IST in Immm by PBEsol → density of states within about 0.2 eV of the Fermi level 0.295 states/eV per atom
BaNiAuP(100) in P4/nmm, 5.8 Å film by HSE06 (remark: doubtful) → work function 3.04 eV
ScZr9In2 in P4/mmm, Sc_In^{0}, 24-atom cell by PBEsol → density of states within about 0.4 eV of the Fermi level 1.186 states/eV per atom
TaMoN2 in P2 by r²SCAN+SOC → density of states within about 0.4 eV of the Fermi level 0.380 states/eV per atom
In4Ga2As3Sb3 in Pm, Ga_As^{0} (site 2 of 3), 24-atom cell, from the pure elements by HSE06 (remark: doubtful: it includes the strain energy of another functional's geometry) → defect formation energy 1.65 eV
Ti2AlC MAX phase, Sb_Al, 1 in 8 by PBEsol → density of states within about 0.4 eV of the Fermi level 0.376 states/eV per atom
CuClI(100) in P-1, 16.2 Å film by r²SCAN+D4+SOC → work function 6.13 eV
TaMoCuAl8 in Cm, neutral Cu-on-Al antisite (next to 8 Al, 1 Mo and 3 Ta), 33-atom cell by r2SCAN → mean outward shift of the defect site's first shell of neighbours -0.038 Å, largest shift of a host atom 0.106 Å
Ti3TaIn2 in P4/mmm, Nb_Ta, 1 in 4 by r²SCAN+SOC → density of states within about 0.4 eV of the Fermi level 0.805 states/eV per atom
Ca2ScO3 in Immm, (001) surface, 19.7 Å film by MS0 → work function 3.48 eV
InAuAs2 in P-1 by r2SCAN → density of states within about 0.4 eV of the Fermi level 0.224 states/eV per atom
Hg3Zn2Se5 in Cm, Li substituting for Hg (site 2 of 3), 1 in 9 by HLE16 → calculated widest gap near the Fermi level 1.139 eV, calculated gap between filled and empty levels 0.000 eV